Computed values

- C replacing O, plus added H, near the interface of an amorphous HfO$_2$ layer on amorphous In$_3$GaZn$_2$O$_8$, 0.5 Å into the a-In$_3$GaZn$_2$O$_8$ from interface 1: HISS (remark: one site in one model; one charge is only metastable; the glass itself may hold the carrier; the passivant doesn't stay bonded at the defect; includes a wider rearrangement of the stack; the same calculation in HSE06 missed its lab check) (+3/+2) charge transition level above the VBM of amorphous In$_3$GaZn$_2$O$_8$ 3.83 eV